Simulation summary

We ran HSE on Ga3Al5PAs7 (Pm) and found that its calculated maximum gap around the Fermi energy is 1.977 eV and its calculated E_gap (HOMO-LUMO) is 1.977 eV. When a cadmium-on-lithium substitution (CdLi) in LiMgH3 (R-3) (on 1 of 8 sublattice sites) is calculated with HSE, the calculated maximum gap around the Fermi energy is 3.530 eV and the calculated E_gap (HOMO-LUMO) is 0.000 eV.